Calculated properties

rev-vdW-DF2//r2SCAN+rVV10 predicts that MoO2Cl2 adsorbed on a full inhibitor layer of 3-hexyne (bound by hexyne → C6H9* + ½ H2; 3.3 per nm²), less one molecule per cell, on clean (110) facet of Mo (1.54 nm² supercell) (remark: not checked against measurements) has a molecular adsorption energy (negative if bound) of -4.09 eV.
HSE06 on r2SCAN+rVV10 geometries gives rock salt GaN with Ca on 16.7% of the cation sites and Ta on 8.33% of the cation sites (stress-free, one quasi-random Ga36Ca8Ta4N48 cell) (remark: not checked against measurements) a ΔE_VBM with respect to the wurtzite phase (aligned at anion sites) of -0.18 eV and a conduction band minimum relative to that of the wurtzite phase, anion-aligned of 0.06 eV.